Simulation summary

BiAlO₄ in Cmcm was studied in LAK (remark: doubtful: it includes the strain energy of another functional's geometry), where its E_form equals -1.70 eV atom⁻¹.
Within r2SCAN+rVV10, Pd2NiRu5 in I4/mmm is found to have an E_form of 0.23 eV atom⁻¹.
Within GGA-PBEsol, SnCdPb₂Te₄ in R3m is found to have an E_form of -0.32 eV atom⁻¹.
Within r²SCAN, InZnAgTi in P4mm is found to have an E_form of -0.14 eV atom⁻¹.
ordered Cu₂SnSTe₀.₅Se₁.₅ in P1 was studied in GGA-PBEsol, where its E_form equals -0.24 eV atom⁻¹.
Within LDA, Ga₄HgSb₄S in R3m (remark: doubtful: it includes the strain energy of another functional's geometry) is found to have an E_form of -0.17 eV atom⁻¹.
Within r²SCAN, Sc2SbSe in R-3m is found to have an E_form of -1.47 eV atom⁻¹.
GaIn₂La₃ in P3̄m1 was studied in optPBE-vdW, where its E_form equals -0.53 eV atom⁻¹.
CaNa₂GeCl₆ in R3 was studied in PET-OMAD-S (machine-learned potential), where its E_form equals -1.70 eV atom⁻¹.
Within rVV10, ordered Sn₀.₂₅Ge₀.₇₅Se in Cm is found to have an E_form of -0.19 eV atom⁻¹.
Within HSE, AgCo₂Sc in P4/mmm (remark: doubtful: it includes the strain energy of another functional's geometry) is found to have an E_form of -0.03 eV atom⁻¹.
WTiNaKN₄ in I4̄ was studied in r²SCAN, where its E_form equals -0.95 eV atom⁻¹.
Within r²SCAN, ordered In₀.₂Ga₀.₈As in I4̄m2 is found to have an E_form of -0.43 eV atom⁻¹.
Within r2SCAN+D3(BJ), ordered Hf₀.₂₅Zr₀.₇₅Cl₂ in R3m is found to have an E_form of -1.99 eV atom⁻¹.
Within GGA-PBEsol, PdMg₂Si₂ in P4/mbm is found to have an E_form of -0.40 eV atom⁻¹.
Within GGA-PBEsol, Zr₃CuN in Pmmm is found to have an E_form of -0.72 eV atom⁻¹.
Within SG4, Sn₂Cu₂Ca in C2/m is found to have an E_form of -0.37 eV atom⁻¹.
TaMo3Ni2 in Fmm2 was studied in r²SCAN, where its E_form equals 0.00 eV atom⁻¹.
Within LDA, K2AgOBr in P4/mmm is found to have an E_form of -1.39 eV atom⁻¹.
Within SCAN+rVV10, PdPtMg₂ in I4/mmm is found to have an E_form of -0.93 eV atom⁻¹.
Within MS-PBEl, InCuY₂ in Fm3̄m is found to have an E_form of -0.40 eV atom⁻¹.
Within GGA-PBEsol, InBPSb in P2₁/m is found to have an E_form of 0.23 eV atom⁻¹.
SrAuPtSi2 in I-4m2 was studied in PET-OMAD-S (machine-learned potential), where its E_form equals -0.70 eV atom⁻¹.
ordered Ba₀.₅Ca₀.₅ZnSi in P3̄m1 was studied in GGA-PBEsol, where its E_form equals -0.44 eV atom⁻¹.
InTa₄GeN₂ in P6̄m2 was studied in MS-B86bl (remark: doubtful: it includes the strain energy of another functional's geometry), where its E_form equals -0.40 eV atom⁻¹.
RbCa3ZnPAs2 in Pmm2 was studied in PET-OMAD-S (machine-learned potential), where its E_form equals -0.73 eV atom⁻¹.
ordered La₃SbSe₁.₅S₀.₅ in C2 was studied in HSE, where its E_form equals -1.99 eV atom⁻¹.
AlPGeS in P3m1 was studied in RPA@r2SCAN, where its E_form equals -0.63 eV atom⁻¹.
Within HSE, Ta3Nb2Bi in Cmmm is found to have an E_form of 0.04 eV atom⁻¹.
Sn₃NO₄F₃ in R3 was studied in GGA-PBEsol, where its E_form equals -1.36 eV atom⁻¹.
MoCo4 in I4/m was studied in LDA (remark: doubtful: it includes the strain energy of another functional's geometry), where its E_form equals 0.03 eV atom⁻¹.
ordered ReAs₁.₅P₂.₅ in P1 was studied in vdW-DF-cx (remark: doubtful: it includes the strain energy of another functional's geometry), where its E_form equals -0.11 eV atom⁻¹.